Calculated properties

We ran GGA-PBE on NaVN2 (I-42d) and found that its average volume per atom is 13.8 Å3/atom.